crystal & symmetry & case & functional & remark & result \\
\hline
cubic Y2O3 & Ia-3 & Mn on Y's site, site 8a at 0 0 0 & hybrid DFT (HSE06) & - & transition level above valence band (+2/+1) 0.18 eV; transition level below conduction band (+2/+1) 5.47 eV; transition level above valence band (+1/0) 1.84 eV; transition level below conduction band (+1/0) 3.81 eV; transition level above valence band (0/-1) 2.60 eV; transition level below conduction band (0/-1) 3.05 eV \\
lanthanum gallium telluride (LaGaTe2) & P21/m, No. 11 & Te vacancy defect, Wyckoff position 2e at (0.72, 0.25, 0.93) & DD-RSH-CAM & - & transition level above valence band (+2/+1) 0.66 eV; transition level below conduction band (+2/+1) 0.71 eV; transition level above valence band (+1/0) 0.66 eV; transition level below conduction band (+1/0) 0.71 eV; transition level above valence band (0/-2) 1.07 eV; transition level below conduction band (0/-2) 0.30 eV \\
potassium erbium scandium oxide (K4Er3ScO8) & R-3m, No. 166 & Cr on the Sc site & hybrid DFT (HSE06) & 4f levels left out & transition level above valence band (+2/+1) 0.49 eV; transition level below conduction band (+2/+1) 5.01 eV; transition level above valence band (+1/0) 1.36 eV; transition level below conduction band (+1/0) 4.14 eV; transition level above valence band (0/-1) 4.17 eV; transition level below conduction band (0/-1) 1.33 eV \\
m-ZrO2 & - & defect pair of Al on the Zr site and N on the O site & DFT (r2SCAN) & the host may rearrange around Al_Zr–N_O(0) & transition level above valence band (+2/0) 1.62 eV; transition level above valence band (0/-2) 1.72 eV \\
bismuth zinc vanadium oxide (BiZn2VO6) & P-1, No. 2 & O vacancy defect, 2i Wyckoff site with reduced coordinates (0.44, 0.62, 0.19) & DD-RSH-CAM & - & transition level above valence band (+2/+1) 2.56 eV; transition level below conduction band (+2/+1) 2.62 eV \\
ordered Sc2Se0.5S2.5 & C2/m, No. 12 & Mg on the Sc site, 4i Wyckoff site with reduced coordinates (0.49, 0, 0.73) & DD-RSH-CAM & further charges may be stable & transition level above valence band (+1/0) 0.21 eV; transition level below conduction band (+1/0) 1.07 eV; transition level above valence band (0/-1) 0.35 eV; transition level below conduction band (0/-1) 0.93 eV \\
1T-TiS2 & - & Li interstitial & r2SCAN+rVV10 with HSE06 band edges & - & transition level above valence band (+1/0) 0.62 eV; transition level below conduction band (+1/0) 0.00 eV \\
In2SnO5 & Cmcm & interstitial H & r2SCAN with HSE06 band edges & - & transition level above valence band (+1/0) 2.89 eV; transition level below conduction band (+1/0) 0.03 eV \\
Al4C2SeS & I-4, No. 82 & Se vacancy defect & r2SCAN with HSE06 band edges & further charges may be stable & transition level above valence band (+2/+1) 1.31 eV; transition level below conduction band (+2/+1) 0.97 eV; transition level above valence band (+1/0) 1.59 eV; transition level below conduction band (+1/0) 0.70 eV \\
Zr3SiO8 & I-42m, No. 121 & P on the Si site & r2SCAN with HSE06 band edges & further charges may be stable & transition level above valence band (+1/0) 4.84 eV; transition level below conduction band (+1/0) 0.81 eV \\
ordered Ga0.875Al0.125Sb & F-43m, No. 216 & O on the Sb site, Wyckoff position 16e at (0.37, 0.37, 0.37) & hybrid DFT (HSE06) & - & transition level above valence band (+1/-1) 0.40 eV; transition level below conduction band (+1/-1) 0.52 eV \\
tilasite (CaMg(AsO4)F) & - & As vacancy defect & hybrid DFT (HSE06) & further charges may be stable & transition level above valence band (-1/-3) 4.27 eV; transition level below conduction band (-1/-3) 2.05 eV; transition level above valence band (-3/-5) 5.53 eV; transition level below conduction band (-3/-5) 0.78 eV \\
MgPSeS2 & C2/m, No. 12 & Br on the S site & hybrid DFT (HSE06) & - & transition level above valence band (+1/0) 1.71 eV; transition level below conduction band (+1/0) 1.74 eV; transition level above valence band (0/-1) 1.95 eV; transition level below conduction band (0/-1) 1.50 eV \\
monoclinic AlNbO4 & - & Nb self-interstitial & DD-RSH-CAM & - & transition level above valence band (+5/+4) 2.53 eV; transition level below conduction band (+5/+4) 4.12 eV; transition level above valence band (+4/+3) 3.21 eV; transition level below conduction band (+4/+3) 3.43 eV; transition level above valence band (+3/+2) 4.59 eV; transition level below conduction band (+3/+2) 2.06 eV \\
lanthanum magnesium aluminum sulfide (La3MgAlS7) & P63, No. 173 & Be on the Al site & r2SCAN with HSE06 band edges & - & transition level above valence band (+1/-1) 0.63 eV; transition level below conduction band (+1/-1) 2.74 eV \\
α-quartz SiO2 & P3221, No. 154 & defect pair of C on the O site and N on the O site & PBE0 & C_O–N_O(+3) may not be converged; the host may rearrange around C_O–N_O(+3) & transition level above valence band (+3/+1) 1.51 eV \\
Sm2Ti2O5S2 & I4/mmm, No. 139 & O vacancy defect, Wyckoff site 8g, x = 0, y = 0.5, z = 0.1 & hybrid DFT (HSE06) & further charges may be stable; 4f levels left out & transition level above valence band (+2/+1) 1.47 eV; transition level below conduction band (+2/+1) 0.50 eV; transition level above valence band (+1/0) 1.89 eV; transition level below conduction band (+1/0) 0.08 eV \\
Ca8AsP3I4 & R-3m, No. 166 & I vacancy defect, 9d site (0.5, 0, 0.5) & r2SCAN+rVV10 with HSE06 band edges & - & transition level above valence band (+1/0) 1.32 eV; transition level below conduction band (+1/0) 0.94 eV \\
monoclinic HfO2 & P21/c, No. 14 & defect pair of Ca on the Hf site and Sr on the Hf site & hybrid DFT (HSE06) & the host may rearrange around Ca_Hf–Sr_Hf(0); the host may rearrange around Ca_Hf–Sr_Hf(-1) & transition level above valence band (0/-1) 0.80 eV; transition level below conduction band (0/-1) 4.88 eV \\
BeCN2 & I-42d & P on N's site & r2SCAN with HSE06 band edges & further charges may be stable & transition level above valence band (0/-2) 4.09 eV; transition level below conduction band (0/-2) 1.72 eV \\
Hg2(AsO4)F & C2/c, No. 15 & Cl on the O site, crystallographic site 8f, atomic coordinates (0.14, 0.3, 0.36) & hybrid DFT (HSE06) & - & transition level above valence band (+1/0) 2.18 eV; transition level below conduction band (+1/0) 0.03 eV \\
Cu2MgGeTe4 & I-42m, No. 121 & Li on the Mg site & r2SCAN+rVV10 with HSE06 band edges & - & transition level above valence band (0/-1) 0.05 eV; transition level below conduction band (0/-1) 0.83 eV \\
Sr3TeS2 & Immm, No. 71 & Te on the S site & r2SCAN+rVV10 with HSE06 band edges & - & transition level above valence band (+1/0) 0.01 eV; transition level below conduction band (+1/0) 2.64 eV \\
γ-Si3N4 & Fd-3m, No. 227 & P on the N site & hybrid DFT (HSE06) & further charges may be stable & transition level above valence band (-1/-2) 4.49 eV; transition level below conduction band (-1/-2) 0.26 eV \\
BeZnGe2As4 & I-42m, No. 121 & C on the As site & hybrid DFT (HSE06) & - & transition level above valence band (0/-1) 0.02 eV; transition level below conduction band (0/-1) 0.44 eV \\
calcium hafnium oxide (Ca2Hf7O16) & R-3, No. 148 & O vacancy defect, 6c position, (x, y, z) = (0, 0, 0.43) & r2SCAN with HSE06 band edges & further charges may be stable & transition level above valence band (+2/0) 4.10 eV; transition level below conduction band (+2/0) 1.88 eV \\
zinc-blende BN & - & C on the N site & hybrid DFT (HSE06) & further charges may be stable & transition level above valence band (0/-1) 1.10 eV; transition level below conduction band (0/-1) 4.69 eV \\
CsNbB2O6 & Pmn21, No. 31 & O vacancy defect, Wyckoff site 2a, x = 0, y = 0.94, z = 0.39 & DD-RSH-CAM & further charges may be stable & transition level above valence band (+2/+1) 5.05 eV; transition level below conduction band (+2/+1) 1.77 eV \\
magnesium mercury cadmium sulfide (Mg2HgCdS4) & I-42m, No. 121 & Hg on the Cd site & hybrid DFT (HSE06) & - & transition level above valence band (+2/0) 0.34 eV; transition level below conduction band (+2/0) 2.25 eV \\
AgMoO2(PO4) & P21/c & F on O's site, site 4e at 0.04 0.16 0.76 & hybrid DFT (HSE06) & - & transition level above valence band (+1/0) 1.77 eV; transition level below conduction band (+1/0) 1.58 eV \\
CaF2 & Fm-3m & vacancy of Ca next to a vacancy of F & hybrid DFT (HSE06) & the host may rearrange around v_Ca–v_F(+1) & transition level above valence band (+1/0) 1.25 eV; transition level below conduction band (+1/0) 8.20 eV \\
two-layer pseudowollastonite (CaSiO3) & C2/c & interstitial O & DD-RSH-CAM & - & transition level above valence band (+2/+1) 2.09 eV; transition level below conduction band (+2/+1) 6.83 eV; transition level above valence band (+1/0) 2.44 eV; transition level below conduction band (+1/0) 6.48 eV; transition level above valence band (0/-2) 4.41 eV; transition level below conduction band (0/-2) 4.51 eV \\